## Zn4Sb2Te3 (space group I41/amd)
r2SCAN+rVV10 results
ΔE_f: -0.4 eV per atom

## rhombohedral InBi2K3S6 (space group R-3m)
r2SCAN+rVV10 results
ΔE_f: -1.0 eV per atom

## Cs2In2O3 (space group R32)
r2SCAN+rVV10 results
ΔE_f: -1.6 eV per atom

## monoclinic TaTiLaSrO4N2 (space group P2_1)
DFT-HSE06 results
ΔE_f: -2.7 eV per atom

## cubic Ti5Tl12O16 (space group I23)
DFT-r2SCAN results
ΔE_f: -1.8 eV per atom

## Nb8AuIn (space group Cmmm)
DFT-r2SCAN results
ΔE_f: 0.0 eV per atom

## CrVWO6 (space group P42nm)
r2SCAN+U results
ΔE_f: -2.4 eV per atom

## hexagonal ScHS (space group P6_3/mmc)
DFT-r2SCAN results
ΔE_f: -1.5 eV per atom

## triclinic Mo5W7Gd8O48 (space group P1)
DFT-r2SCAN results
ΔE_f: -2.7 eV per atom

## tetragonal Be2CdHgTe4 (space group I-42m)
DFT-r2SCAN results
ΔE_f: -0.4 eV per atom

## hexagonal MoZrC2 (space group P6_3/mmc)
DFT-r2SCAN results
ΔE_f: -0.5 eV per atom

## rhombohedral VZnCuO4 (space group R-3)
r2SCAN+U results
ΔE_f: -1.8 eV per atom

## rhombohedral Ga2ZnN2 (space group R-3m)
DFT-r2SCAN results
ΔE_f: -0.2 eV per atom

## SrBiTi2O6 (space group Fm-3m)
DFT-r2SCAN results
ΔE_f: -2.8 eV per atom

## monoclinic Ta2HfSc6C6N3 (space group C2/m)
DFT-r2SCAN results
ΔE_f: -1.3 eV per atom

## rhombohedral Sn2MgCaS4 (space group R-3m)
r2SCAN+rVV10 results
ΔE_f: -1.2 eV per atom